Within PBE, Hf₂Ta₂NbCN₄ (No. 8) (remark: doubtful: the cell and its end members may not have kept one structure) is found to have an energy of mixing from Hf2Nb3CN4 and Hf2Ta3CN4 in the Cm structure of -9.547 meV/atom.